Computed values

Crystal, Space group, Theory, Result
Co6Zn2CdSi3, Cmmm, SevenNet-0 (machine-learned potential), G_VRH 54.50 GPa; E_Hill 149.5 GPa; highest zone-center phonon frequency of the computed cell 400.2 cm⁻¹; alloy formation enthalpy from the P4/mmm parent compounds Co2ZnSi and Co2CdSi 21.06 meV atom⁻¹; polycrystalline Poisson's ratio ν (Hill average) 0.371; longitudinal sound velocity vl (polycrystalline) 5.830 km/s
LiSrBi, P4/nmm, PBEsol, G_VRH 22.48 GPa; E_Hill 54.62 GPa; c11 69.15 GPa; c12 12.68 GPa; c13 21.33 GPa; c33 42.42 GPa